At the transition-state theory on r2SCAN+rVV10 level, the reaction Ru(EtCp)2 → C14H17Ru* + H* (by C-H scission, with the H going to the surface's O; Ru(EtCp)2 = bis(ethylcyclopentadienyl)ruthenium) at a full inhibitor layer of (dimethylamino)trimethylsilane (bound by SiMe3(NMe2) → SiC3H9* + C2H6N*; 1.1 per nm²) on (2×2) oxygen-covered Ru(0001) surface (¼ ML in threefold hcp sites) (1.76 nm² slab cell, gas phase at 10 Pa) (remark: not checked against measurements; from a constrained structure, not a true saddle; the inhibitors move aside, over an unknown barrier; with estimated vibrations) shows a log10 of the prefactor of the reaction from the adsorbed state in s⁻¹ at 250 °C of 13.5 and a log10 of the forward rate constant from the adsorbed state (s⁻¹) at 250 °C of -6.0.
At the transition-state theory on rev-vdW-DF2//r2SCAN+rVV10 level, HfCl4 adsorbed on a full inhibitor layer of (dimethylamino)trimethylsilane (bound by SiMe3(NMe2) + H* → SiC3H9* + C2H7N; 2.8 per nm²), less one molecule per cell, on native oxide of Co metal (wurtzite CoO(0001) model, 5.7 bridging OH groups per nm²) (1.40 nm² slab cell, gas phase at 10 Pa) (remark: not checked against measurements; this method nearly closes the oxide's gap; with estimated vibrations) shows a log10 θ_mol,eq (fractional, non-reactive) at 250 °C of 0.0.
According to r2SCAN+rVV10, the reaction O-H* + Hf(NMe2)4 → O-Hf(NMe2)3* + HNMe2 (Hf(NMe2)4 = tetrakis(dimethylamido)hafnium) at a full inhibitor layer of HCOOH (bound by HCOOH + OH* → CHO2* + H2O; 6.7 per nm²), less one molecule per cell, on amorphous HfO2 film surface with an areal OH density of 6.7/nm² (1.19 nm² surface unit cell) (remark: not checked against measurements; one patch of a glass that a learned potential made; other bonds change too; the inhibitors move aside, over an unknown barrier) has a reaction energy to the adsorbed products, relative to the separated reactants of -1.52 eV and a ΔE, separated reactants → separated products of -1.02 eV.
According to optB88-vdW//r2SCAN+rVV10, the reaction N-H* + Hf(NMe2)4 → N-Hf(NMe2)3* + HNMe2 (Hf(NMe2)4 = tetrakis(dimethylamido)hafnium) at a full inhibitor layer of benzoic acid (bound by PhCOOH + NH2* → C7H5O2* + NH3; 4.3 per nm²), less one molecule per cell, on amorphous Si3N4, surface groups: 4.3 NH2/nm² + 4.3 NH/nm² (1.16 nm² surface unit cell) (remark: not checked against measurements; its edge-sharing tetrahedra may be unusually reactive; one patch of a glass that a learned potential made; the slab has a lower form) has a reaction energy to the adsorbed products, relative to the separated reactants of 2.33 eV and a ΔE, separated reactants → separated products of 0.72 eV.
According to transition-state theory on HSE06-D3(BJ)//r2SCAN+rVV10, H2 adsorbed on amorphous Al2O3 at 7.2 OH per nm² with surface O-MoOF3* formed via O-H* + MoOF4 → O-MoOF3* + HF (1.11 nm² slab cell, gas phase at 10 Pa) (remark: not checked against measurements; one patch of a glass that a learned potential made; the slab has a lower form) has a log10 θ_mol,eq (fractional, non-reactive) at 250 °C of -7.8.
At the rev-vdW-DF2//r2SCAN+rVV10 level, the reaction CoCp(CO)2 → Co(C5H5)(CO)* + CO* (CoCp(CO)2 = dicarbonyl(cyclopentadienyl)cobalt) at a full inhibitor layer of (dimethylamino)trimethylsilane (bound by SiMe3(NMe2) → SiC5H14N* + ½ H2; 2.0 per nm²), less one molecule per cell, on Co(0001) (clean surface) (1.47 nm² surface unit cell) (remark: not checked against measurements) shows an apparent activation energy relative to the separated reactants of -2.53 eV, an energy barrier with respect to the adsorbed state of 0.18 eV, a ΔETS, inhibited minus uninhibited surface, each at its best site of -0.14 eV and a reaction energy to the adsorbed products, relative to the separated reactants of -2.87 eV.
According to rev-vdW-DF2//r2SCAN+rVV10, the reaction [C6H5N]H* + SiH2(NEt2)2 → [C6H5N]SiH2(NEt2)* + HNEt2 (SiH2(NEt2)2 = bis(diethylamino)silane) at a full inhibitor layer of aniline (bound by aniline → C6H6N* + ½ H2; 2.7 per nm²) on W(110) (clean surface) (1.48 nm² surface unit cell) (remark: not checked against measurements) has a reaction energy to the adsorbed products, relative to the separated reactants of 0.10 eV.
According to transition-state theory on optB88-vdW//r2SCAN+rVV10, the reaction MoO2Cl2 → MoOCl2* + O* on clean (010) surface of orthorhombic NiSi (Pnma, b < a and b < c) (1.13 nm² slab cell, gas phase at 10 Pa) (remark: r2SCAN+rVV10 missed its lab check on sticking probabilities; a structure isn't fully relaxed; includes a rearrangement of the surface; other bonds change too; the adsorbed molecule has a nearly broken bond; the slab has a lower form) has a log10 of the forward rate constant from the adsorbed state (s⁻¹) at 250 °C of -1.5.
At the transition-state theory on rev-vdW-DF2//r2SCAN+rVV10 level, the reaction [C8H17O3P]H* + MoCl5 → [C8H17O3P]MoCl4* + HCl at a full inhibitor layer of octylphosphonic acid (bound by OctPO3H2 → PC8H18O3* + ½ H2; 5.0 per nm²) on clean (100) surface of TiN (1.78 nm² slab cell, gas phase at 10 Pa) (remark: not checked against measurements; a higher saddle may lie on the way; the adsorbed precursor is ionized, so this holds only at about one per cell; with estimated vibrations) shows an activation energy of the reaction from the adsorbed state, from the local Arrhenius slope at 400 °C of 1.78 eV and a log10 of the forward rate constant from the adsorbed state (s⁻¹) at 400 °C of -2.5.
According to r2SCAN+rVV10, the reaction Hf(MeCp)2Me(OMe) → Hf(MeCp)2(OMe)* + Me* (opening one of the surface's Si-O bonds; Hf(MeCp)2Me(OMe) = methoxo(methyl)bis(methylcyclopentadienyl)hafnium) on dried a-SiO2 substrate with strained Si exposed at the surface and free OH at 1.4 groups/nm² (1.45 nm² surface unit cell) (remark: one patch of a glass that a learned potential made; the slab has a lower form) has a Bader atomic charge of the Si atom taking part in the reaction, at the transition state of 3.30 e, a Bader atomic charge of the O atom taking part in the reaction, at the transition state of -1.63 e, a Bader atomic charge of the Hf atom taking part in the reaction, at the transition state of 2.29 e and a Bader atomic charge of the C atom taking part in the reaction, at the transition state of -0.54 e.
At the optB88-vdW//r2SCAN+rVV10 level, the reaction MoCl5 → MoCl4* + Cl* at a full inhibitor layer of aniline (bound by aniline → C6H6N* + H*; 3.6 per nm²) on bare CoSi2(111) with the surface stacking sequence Si/Co/Si (1.10 nm² surface unit cell) (remark: not checked against measurements) shows a reaction energy to the adsorbed products, relative to the separated reactants of -1.66 eV.
At the optB88-vdW//r2SCAN+rVV10 level, the reaction C4H10N* → C4H9* + HN* at a full inhibitor layer of butylamine (bound by BuNH2 → C4H10N* + ½ H2; 5.9 per nm²) on bare Mo(110) (1.54 nm² cell) (remark: r2SCAN+rVV10 missed its lab check on layers' densities and losses; the products may lie far above their lowest places) shows an E_rxn, adsorbed final state of -0.30 eV.
According to r2SCAN+rVV10, the reaction [C6H6N]* + MoCl5 → Cl* + [C6H6N]MoCl4 at a full inhibitor layer of aniline (bound by aniline + OH* → C6H6N* + H2O; 3.3 per nm²) on hexagonal La2O3(0001) surface with a hydroxyl density of 10.0 OH/nm² (1.20 nm² surface unit cell) (remark: not checked against measurements; from a constrained structure, not a true saddle; the adsorbed precursor is ionized, so this holds only at about one per cell; the constraint may raise the top; the slab has a lower form; the surface has many forms, and lower ones may exist) has an energy barrier with respect to the adsorbed state of 0.32 eV.
According to r2SCAN+rVV10, methoxo(methyl)bis(methylcyclopentadienyl)hafnium adsorbed on bare Pt(111) (1.07 nm² cell) (remark: its electronic state is in doubt) has a d_min(C_molecule–Pt_surface) of 2.05 Å, a maximum relative elongation of the molecule's Hf–C bonds on adsorption of 10 % and an adsorbate net charge from Bader analysis of 0.49 e.
At the rev-vdW-DF2//r2SCAN+rVV10 level, the reaction O-H* + Ru(tmm)(CO)3 → O-Ru(CO)3(tmm·H)* (Ru(tmm)(CO)3 = tricarbonyl(trimethylenemethane)ruthenium) at a full inhibitor layer of bis(dimethylamino)dimethylsilane (bound by SiMe2(NMe2)2 + H* → SiC4H12N* + C2H7N; 1.9 per nm²) on Ru(0001) surface covered by disordered RuO2 with 3.8 OH/nm² (Ru native-oxide model) (1.57 nm² surface unit cell) (remark: not checked against measurements; from a constrained structure, not a true saddle; its electronic state is in doubt; one patch of a glass that a learned potential made; the true top may be higher) shows an apparent activation energy relative to the separated reactants of 1.32 eV and a ΔETS, inhibited minus uninhibited surface, each at its best site of 1.21 eV.
According to r2SCAN+rVV10, the reaction Mo(PhEt)(PhEt·H)* + H2 → MoH(PhEt)(PhEt·H)* + H* (with that H on an atom that held the fragment) on product state of O-H* + Mo(PhEt)2 → O-Mo(PhEt)(PhEt·H)* on a-TiO2 at 4.1 OH nm⁻² (1.46 nm² surface unit cell) (remark: one patch of a glass that a learned potential made; the precursor's own reaction is doubtful) has a Bader atomic charge of the O atom taking part in the reaction, at the transition state of -1.02 e and a Bader atomic charge of the Mo atom taking part in the reaction, at the transition state of 1.34 e.